## Sn3Si in P3m1, -2.25% uniaxial strain along [0001]
PET-OMat-S (machine-learned potential) results
energy relative to the unstrained cell: 4.183 meV/atom
uniaxial stress, positive in tension: -1.885 GPa

## rhombohedral C₅Si₄Ti in R3m, +2.4% equibiaxial strain in (11-20), other strain components zero
MACE-MPA-0 (machine-learned potential) results
energy relative to the unstrained cell: 17.40 meV/atom
mean in-plane stress, positive in tension: 9.811 GPa

## rhombohedral BiSbSe₃ in R3m, -0.5% biaxial strain parallel to (0001)
rVV10 results
energy relative to the unstrained cell: 0.378 meV/atom
mean in-plane stress, positive in tension: -0.405 GPa

## alpha-quartz beryllium fluoride in P3₁21, strained +0.75% in shear between [11-20] and [0001]
DFT-PBE results
energy relative to the unstrained cell: 0.062 meV/atom
shear stress: 0.206 GPa

## orthorhombic C₃GePb₃Sn in Pmm2, under uniaxial strain of -1.5% in the [100] direction
DFT-r2SCAN results
remark: doubtful
energy relative to the unstrained cell: 1.831 meV/atom

## monoclinic AlMo₂W in P2/m, +1.6% biaxial strain parallel to (100)
PET-OMat-S (machine-learned potential) results
energy relative to the unstrained cell: 9.534 meV/atom
mean in-plane stress, positive in tension: 5.949 GPa

## orthorhombic Mo₂W in Fmmm, -1% biaxial strain parallel to (100)
CHGNet 0.3.0 (machine-learned potential) results
energy relative to the unstrained cell: 2.544 meV/atom
mean in-plane stress, positive in tension: -2.474 GPa

## TlGaTi2S6 in Pmm2, +1.6% biaxial strain in the (001) plane, other dimensions held
DFT (LDA) results
energy relative to the unstrained cell: 5.399 meV/atom
mean in-plane stress, positive in tension: 2.409 GPa

## β-germanium tetrabromide, +4.5% equibiaxial strain in (001), other strain components zero
CHGNet 0.3.0+D3(BJ) (machine-learned potential) results
energy relative to the unstrained cell: 6.132 meV/atom
mean in-plane stress, positive in tension: 0.507 GPa

## orthorhombic MnRb₂Se₂ in Ibam, +1.2% biaxial strain parallel to (100)
PET-OMat-S (machine-learned potential) results
energy relative to the unstrained cell: 0.993 meV/atom
mean in-plane stress, positive in tension: 0.381 GPa

## cubic AlCNi₃ in Pm-3m, -1.5% biaxial strain parallel to (001)
MACE-MPA-0 (machine-learned potential) results
energy relative to the unstrained cell: 5.788 meV/atom
mean in-plane stress, positive in tension: -5.958 GPa

## wurtzite MgTe in P63mc, -2.4% biaxial strain in the (0001) plane
DFT (LDA) results
energy relative to the unstrained cell: 7.753 meV/atom
mean in-plane stress, positive in tension: -1.600 GPa

## InGaSb2 in P3m1, -2% uniaxial strain along [11-20]
PET-OMAD-S (machine-learned potential) results
energy relative to the unstrained cell: 2.267 meV/atom
uniaxial stress, positive in tension: -1.175 GPa

## SnSi3 in R3m, +3% uniaxial strain along [0001]
DFT-PBEsol results
energy relative to the unstrained cell: 8.916 meV/atom
uniaxial stress, positive in tension: 4.013 GPa

## spinel MgGa2O4 in Fd-3m, +2% biaxial strain in the (001) plane
DFT-PBE results
energy relative to the unstrained cell: 4.736 meV/atom
mean in-plane stress, positive in tension: 3.574 GPa

## orthorhombic HfSi₄Ti in Amm2, -1.5% uniaxial deformation along [001], cell otherwise fixed
DFT-PBE results
energy relative to the unstrained cell: 2.174 meV/atom
uniaxial stress, positive in tension: -2.807 GPa

## PrFe2Ge2 in I4/mmm, +3.38% shear strain between [100] and [001]
MACE-MPA-0 (machine-learned potential) results
energy relative to the unstrained cell: 3.901 meV/atom
shear stress: 2.148 GPa

## tetragonal silver tetrafluoroaurate in I4/mcm, +1% biaxial strain parallel to (001)
PET-OMat-S+D3(BJ) (machine-learned potential) results
energy relative to the unstrained cell: 0.503 meV/atom
mean in-plane stress, positive in tension: 0.498 GPa

## rhombohedral B₂HgO₆Sr₂ in R-3m, -3% equibiaxial strain in (0001), other strain components zero
PET-OMAD-S+D3(BJ) (machine-learned potential) results
energy relative to the unstrained cell: 23.35 meV/atom
mean in-plane stress, positive in tension: -10.66 GPa

## NbWSi4 in C2/m, +1.5% biaxial strain in the (100) plane
PET-OMat-S (machine-learned potential) results
energy relative to the unstrained cell: 8.795 meV/atom
mean in-plane stress, positive in tension: 6.102 GPa

## trigonal GaIn₃S₂Se₂ in P3m1, +1.5% biaxial strain parallel to (0001)
PBE+D3(BJ) results
energy relative to the unstrained cell: 3.016 meV/atom
mean in-plane stress, positive in tension: 1.182 GPa

## monoclinic Al₂CuPt in P2₁, strained +2.4% in shear between [100] and [010]
SevenNet-0 (machine-learned potential) results
energy relative to the unstrained cell: 0.775 meV/atom
shear stress: 0.702 GPa

## tetragonal Ba₄HfO₁₂Ti₂Zr in I4/mmm, +1% biaxial strain parallel to (001)
DFT-PBEsol results
energy relative to the unstrained cell: 2.789 meV/atom
mean in-plane stress, positive in tension: 3.469 GPa

## monoclinic GeO₄Si in P2₁/c, under uniaxial strain of +2% in the [001] direction
PET-OMAD-S+D3(BJ) (machine-learned potential) results
energy relative to the unstrained cell: 3.351 meV/atom
uniaxial stress, positive in tension: 6.391 GPa

## In2AlGaO6 in Cm, -0.8% biaxial strain in the (001) plane
PET-OMAD-S (machine-learned potential) results
energy relative to the unstrained cell: 0.709 meV/atom
mean in-plane stress, positive in tension: -1.260 GPa

## orthorhombic BiMo₂O₆Tl in Pmm2, +3% biaxial strain parallel to (100)
rev-vdW-DF2 results
remark: doubtful
energy relative to the unstrained cell: 21.61 meV/atom

## BC2N in P2221, +2% uniaxial strain along [001], other dimensions held
MACE-MPA-0+D3(BJ) (machine-learned potential) results
energy relative to the unstrained cell: 4.637 meV/atom
uniaxial stress, positive in tension: 12.44 GPa

## tetragonal NbO₆TaTl₂ in P4/mmm, under uniaxial strain of +3% in the [110] direction
DFT (LDA) results
remark: doubtful: it includes the strain energy of another functional's geometry
energy relative to the unstrained cell: 13.40 meV/atom

## hexagonal FeNi₂Pt in P-6m2, under uniaxial strain of -2.4% in the [1-100] direction
EAM (force field) results
energy relative to the unstrained cell: 2.160 meV/atom
uniaxial stress, positive in tension: -2.089 GPa

## cubic Co₇Ge₆Zr₄ in Im-3m, +2.4% biaxial strain parallel to (111)
SevenNet-0 (machine-learned potential) results
energy relative to the unstrained cell: 11.48 meV/atom
mean in-plane stress, positive in tension: 5.060 GPa

## Hf₂S₃Se₄Sn₂Te, atomically thin sheet, both in-plane lattice constants changed by -2%
PET-OMat-S (machine-learned potential) results
energy relative to the unstrained cell: 7.196 meV/atom
mean in-plane stress, positive in tension: -1.465 N/m

## Ti2SiGe in Pmmm, -3% uniaxial strain along [001]
MACE-MPA-0 (machine-learned potential) results
energy relative to the unstrained cell: 3.091 meV/atom
uniaxial stress, positive in tension: -1.973 GPa